| Compound | Space group | Case | Theory | Remark | Result |
|---|---|---|---|---|---|
| tetragonal Ba3SiO5 | I4/mcm, no. 140 | substitutional Cu impurity at the Si site, 1/4 substitution | r2SCAN+rVV10 | - | total magnetic moment per cell 3 μ_B; maximum local spin moment 1.028 μ_B |
| CrTi2NbN4 | R3m | neutral N vacancy (next to 6 Ti), 32-atom cell | HSE06 | doubtful | total magnetic moment per cell 9.386 μ_B |
| monoclinic SrVSi2O7 | P21/m, no. 11 | substitutional Nb impurity at the vanadium site, 1/4 substitution | MS0 | doubtful: the run may have ended in a false, metastable or unconverged electronic or spin state | total magnetic moment per cell 4 μ_B |
| trigonal Cd5ZnS6 | P31m, no. 157 | substitutional N impurity at the S site (site 1 of 3), 1/18 substitution | HSE06 | doubtful | total magnetic moment per cell 0.999 μ_B; maximum local spin moment 0.336 μ_B |
| monoclinic Mg2TeO5 | C2/c, no. 15 | substitutional Sb impurity at the Mg site, 1/12 substitution | r2SCAN | - | total magnetic moment per cell 1 μ_B; maximum local spin moment 0.194 μ_B |
| tetragonal HfS2 | I41/amd, no. 141 | substitutional As impurity at the S site, 1/16 substitution | PBEsol | doubtful | total magnetic moment per cell 0.311 μ_B; maximum local spin moment 0.090 μ_B |
| MgAuF5 | P-1 | In substituting for Mg, 1 in 4 | PBEsol | - | total magnetic moment per cell 1 μ_B; maximum local spin moment 0.512 μ_B |
| zinc blende InSb | - | substitutional Gd impurity at the In site, 1/16 substitution | PBEsol | doubtful | total magnetic moment per cell 7.225 μ_B; maximum local spin moment 7.013 μ_B |